First-principles data

Interstitial beryllium atom at a 90° Shockley partial dislocation in Si (silicon) (Fd-3m, No. 227) (Burgers vector 1/6⟨112⟩, line along ⟨110⟩, glide plane (111), core structure: glide set, with the double-period reconstruction, one defect per 15.4 Å of line) was studied in r2SCAN (remark: this method missed its lab check), where its defect–dislocation interaction energy, attraction counted as positive, Fermi energy 0.07 eV above the valence band edge equals 0.54 eV and its defect–dislocation interaction energy, attraction counted as positive, Fermi energy 0.59 eV above the valence band edge equals 0.78 eV.
Si-site V at a perfect (undissociated) screw dislocation in SiC (silicon carbide) (F-43m, No. 216) (Burgers vector 1/2⟨110⟩, line along ⟨110⟩, core structure: glide set, reconstructed with a double period, one defect per 12.3 Å of line) was studied in HSE06 on r2SCAN geometries (remark: the same calculation in r2SCAN missed its lab check in Si), where its defect–dislocation interaction energy at EF = Eg/2 above the VBM, attraction counted as positive, charge 0 at the core and +1 in bulk equals 1.10 eV, its segregation energy to the dislocation for charge state +1, sign chosen so that positive means attraction equals 0.83 eV and its segregation energy to the dislocation for charge state 0, sign chosen so that positive means attraction equals 1.14 eV.
Within r2SCAN, Ga-site Zn impurity at the Lomer edge dislocation with As core in GaAs (gallium arsenide) (F-43m, No. 216) (Burgers vector 1/2⟨110⟩, line along ⟨110⟩, glide plane (001), core structure: 5/7 ring, one defect per 16.0 Å of line) (remark: this method missed its lab check in Si; the clean dislocation would itself be charged; includes the potential of a charged line, which depends on the cell; the crystal between the cell's cores is strongly sheared) is found to have a segregation energy to the dislocation for charge state -1, sign chosen so that positive means attraction of 0.71 eV.
Within r2SCAN, lead replacing germanium at the Shockley partial of 90° character in Ge (germanium) (Fd-3m, No. 227) (Burgers vector 1/6⟨112⟩, line along ⟨110⟩, glide plane (111), core structure: glide set, with the double-period reconstruction, one defect per 16.1 Å of line) (remark: this method missed its lab check in Si) is found to have a defect–dislocation interaction energy, attraction counted as positive, Fermi energy 0.02 eV above the valence band edge of 0.51 eV and a defect–dislocation interaction energy, attraction counted as positive, Fermi energy 0.24 eV above the valence band edge of 0.51 eV.